DFT results

Ca₅S₆Sr in C2/m; r2SCAN meta-GGA; elastic modulus c46: 9.5 GPa
BaGa₂GeZn in Imm2; r2SCAN meta-GGA; average atomic basin volume of barium from Bader analysis: 25.8 Å^3; average atomic basin volume of zinc from Bader analysis: 18.2 Å^3; average atomic basin volume of gallium from Bader analysis: 20.5 Å^3; average atomic basin volume of germanium from Bader analysis: 25.1 Å^3
InScSn in Cmcm; r2SCAN meta-GGA; Im ε_inter at ħω = 3 eV: 17; Im ε_inter at ħω = 5 eV: 7.9
Fr₂I₆LaLi in Fm3̄m; r2SCAN+rVV10 shifted to the HSE06 gap; direct-transition absorption onset at α = 10 × 10⁴ cm⁻¹: 4.43 eV; direct optical absorption coefficient α at λ = 589 nm: 0.00 per μm; maximum theoretical PV efficiency for a 0.5-micrometer-thick absorber (direct absorption only): 0.0 %
AuPtRhY in Pmmm; r2SCAN meta-GGA; plasma energy: 4.29 eV; rms electron group velocity at E_F: 4.58 ×10⁵ m/s; electrical resistivity times electron MFP: 13.2 ×10⁻¹⁶ Ω m²; lowest plasma frequency ω_p: 3.95 eV; largest principal value of ω_p: 4.79 eV; resistivity scaling figure of merit ρλ for the best axis: 11.0 ×10⁻¹⁶ Ω m²
Eu2ZnVO2Se2 in P3m1; r2SCAN meta-GGA; cell volume per atom: 20.0 A^3/atom
GeMnO₆Ti₂ in R3; r2SCAN+U shifted to the HSE06 gap; ordinary refractive index at 589 nm: 2.77; c-axis refractive index at 589 nm: 2.63
GeS₃Si₂Y₆ in C2/m; r2SCAN meta-GGA; E_form: -1.62 eV/atom
Bi2MnTe4 in C2/m; r2SCAN+rVV10; average net Bader charge per Bi atom: 0.79 e; average net Bader charge per Mn atom: 1.00 e; average net Bader charge per Te atom: -0.65 e
Al₈Pt₃Sr₂ in P4₂/nmc; r2SCAN meta-GGA; E_form: -0.88 eV/atom
AgNiSc₂ in P4/mmm; r2SCAN meta-GGA; interband ε_2 averaged over 800–2500 nm: 14
BiCeFe₂O₆ in Pc; HSE06 hybrid DFT; calculated energy band gap: 2.21 eV